We ran GGA-PBEsol on asymmetric Σ3 (7 7 -11)/(-5 -5 13) tilt boundary about [1-10] in face-centred cubic copper (remark: not checked against measurements; a lower structure may exist) and found that its work of separation is 3.08 J/m². When an O vacancy holding two H in amorphous InGaZnO4 of low density (4.75 g/cm³) is calculated with HSE06 (relaxed in HSE06) (remark: a learned potential made the glass; not checked against measurements), the standard deviation over sites of the lowest single-hop barrier (charge 0, H moves among the metals) is 0.31 eV. When La-site Mo in hexagonal La2O3 (P-3m1, No. 164) is calculated with HSE, the zero phonon line (electron capture at charge +3) is 2.93 eV, the relaxation energy (electron capture at charge +3) is 1.14 eV, the mean phonon energy (electron capture at charge +3) is 78 meV, the lower bound on the Huang Rhys factor (electron capture at charge +3) is 14.5, the classical barrier to nonradiative capture (electron capture at charge +3) is 0.70 eV and the emission peak if radiative (electron capture at charge +3) is 1.79 eV. When an O vacancy with added H and F near the interface of amorphous SiO2 on amorphous InGaZnO4 (model 2) (0.5 Å into the amorphous InGaZnO4 from interface 2) is calculated with r²SCAN (remark: one site in one model; the defect moves or rebonds away from this site; a lower structure may be missing; not checked against measurements), the passivation reaction energy (negative if exothermic) exchanging atoms with H2 molecules and F2 molecules (Fermi level at mid-gap of amorphous InGaZnO4) is -4.50 eV and the passivation reaction energy (negative if exothermic) from HF (Fermi level at mid-gap of amorphous InGaZnO4) is -1.68 eV. When C on N's site next to O on N's site in BN (F-43m) (in its lowest form at each charge) is calculated with r²SCAN (remark: not checked against measurements), the lowest principal value of the elastic dipole (positive if it expands the crystal) (charge +1, Fermi level at the valence band top) is 1.9 eV, the middle principal value of the elastic dipole (positive if it expands the crystal) (charge +1, Fermi level at the valence band top) is 7.3 eV and the highest principal value of the elastic dipole (positive if it expands the crystal) (charge +1, Fermi level at the valence band top) is 8.9 eV. We ran binary-encounter-Bethe (BEB) theory on Hartree-Fock orbitals with an ωB97M-V threshold on gaseous Ga(OEt)2 (name: diethoxogallium) (remark: not checked against measurements) and found that its electron-impact ionization rate coefficient (Maxwellian electrons, kT = 2 eV) is 3.3e-16 m³/s, its electron-impact ionization rate coefficient (Maxwellian electrons, kT = 3 eV) is 2.6e-15 m³/s, its electron-impact ionization rate coefficient (Maxwellian electrons, kT = 5 eV) is 1.8e-14 m³/s and its electron-impact ionization rate coefficient (Maxwellian electrons, kT = 10 eV) is 9.9e-14 m³/s. We ran r²SCAN on r²SCAN+rVV10 geometries on a C atom (in C7H10Pt; bonded to H and 2 C; one of 2 alike) of reacted Pt(MeCp)Me3 (split into C7H10Pt (on Co) and 2 × CH3 (on Co)) on Co(0001) (clean surface) (surface coverage 1.19 nm⁻²) (remark: other products may be lower) and found that its Bader charge of C (ground state) is -0.04 e, its Bader charge of C (with the core hole, counting its charge) is -1.23 e, its adsorbate's gain of Bader electrons with the core hole (which overstates the charge transfer) is 0.86 and its range of the initial-state C 1s shifts over the like atoms (highest less lowest) is 0.25 eV. When bond cleavage in gaseous TiF(NH2)⁻ yielding Ti(NH2)⁻ and a neutral F atom is calculated with ωB97M-V//ωB97X-D3(BJ) (remark: not checked against measurements), the dissociation energy at 0 K is 6.45 eV. When Al on Hf's site in HfO2 (Pca21) (charge 0, spin 1/2, about C1 symmetry, nucleus: Hf with 7 O at 2.04 to 2.27 Å, 3.69 Å from the atom with the most spin) is calculated with r²SCAN on HSE06 geometries (remark: a lower, rearranged state exists; the electron may be partly the host's own; the isotropic part lacks core polarization), the isotropic ¹⁷⁷Hf hyperfine coupling a is -5.59 MHz and the axial ¹⁷⁷Hf hyperfine coupling b (A∥ = a + 2b) is 0.11 MHz. We ran ωB97X-D3(BJ) on the homogeneous gas-phase addition reaction Ir(acac)(1,5-COD) + Si2H6 → Ir(SiH3)2(acac)(1,5-COD) (acac: acetylacetonate, cod: 1,5-cyclooctadiene) and found that its activation entropy at 298 K and 1 bar (from separated reactants, singlet path) is -183.1 J/(mol K) and its zero-point contribution to the activation enthalpy (from separated reactants, singlet path) is 8.5 kJ/mol. We ran HISS on an O vacancy defect in beta-Ga2O3 (3-fold Ga-coordinated O site, mean distance 1.87 Å, total magnetic moment 1 μB for q = +1 and 0 μB for q = 0, metastable configuration for q = +1) (remark: one charge is never the lowest (negative U); the host also self-traps holes; such barriers missed their lab check, and real ones can be far lower) and found that its classical capture barrier from the configuration-coordinate curves (hole capture at charge 0) is 0.39 eV and its Marcus capture barrier (hole capture at charge 0) is 0.24 eV. When the surface reaction H2* + Cl* → HCl* + H* on the Si-terminated TaSi2(10-12) surface is calculated with harmonic transition-state theory on RPBE//rev-vdW-DF2, the log10 of the forward rate constant in s⁻¹ (200 °C, per site at unit coverages) is -1.6, the log10 of the forward rate constant in s⁻¹ (300 °C, per site at unit coverages) is 0.3, the log10 of the forward rate constant in s⁻¹ (400 °C, per site at unit coverages) is 1.6 and the log10 of the backward rate constant in s⁻¹ (300 °C, per site at unit coverages) is 8.4. We ran r²SCAN+rVV10 on one CO2 molecule in a-C:H network whose H atomic fraction is 36% (represented by C96H54) (most stable site in a single supercell, center 2.05 Å from the nearest unperturbed host atom, shortest guest–host distance d(O–H) = 2.27 Å) (remark: not checked against measurements; the glass is a bond-switching model; for the intact gas, which may also react with the glass) and found that its solution energy (from the free gas, negative if bound) is 0.08 eV and its zero-point correction to the solution energy is 0.04 eV. When an extra Al atom in phosphosilicate glass with one P to eight Si (charge +3, mean over cells' lowest sites) is calculated with r²SCAN (remark: this method missed its lab check; the glass is a bond-switching model), the distance from Al to its nearest atom is 1.75 Å. When the reaction H(surface) + 1/2 I2(g) → I(surface) + 1/2 H2(g) on Si(100)-(2×1):H (one H on each dimer atom) with 1.7 H per nm² replaced by I (lateral cell area of 1.18 nm²) is calculated with HSE06//r²SCAN+rVV10 (remark: r2SCAN+rVV10 missed its lab check on metals), the mean reaction energy (from zero up to this coverage) is -0.80 eV. When the reaction Al(C2H5)2* + F* + Zn(C2H5)2(g) → Al(C2H5)3* + ZnF(C2H5)(g) at a top Al atom (originally bonded to 3 O and 3 F) on fluorinated α-Al2O3(0001), θ(F) = 15.3 nm⁻² (lateral cell area of 1.37 nm²) is calculated with rev-vdW-DF2//r²SCAN+rVV10 (remark: not checked against measurements), the reaction energy of the ligand's uptake is 1.48 eV.